Calculated properties

Formula, Method, Shortest bond from adsorbate Ru to surface Ru [Å], Shortest bond from adsorbate C to surface Ru [Å], Shortest bond from adsorbate O to surface Ru [Å], Longest Ru-C bond length within the adsorbate [Å], C-C bond length within the adsorbate [Å], Ru-H bond length within the adsorbate [Å]
Ru(101̄1) with adsorbed Ru(C₂H₅)(CO), rev-vdW-DF2, 2.52, 2.19, 2.19, 2.34, 1.49, 1.89